Computed values

* 2H-aluminum nitride, defect pair of a Ca dopant on an Al site and a Ge dopant on an Al site, charge +1, spin 1/2, about C1 symmetry, nucleus: N with 4 Al at 1.86 to 1.91 Å, 2.78 Å from the atom with the most spin: HSE principal ¹⁴N hyperfine value (smallest in size) 0.87 MHz, principal ¹⁴N hyperfine value (middle in size) 0.88 MHz, principal ¹⁴N hyperfine value (largest in size) 10.4 MHz, core-polarization part of the isotropic ¹⁴N hyperfine coupling -3.00 MHz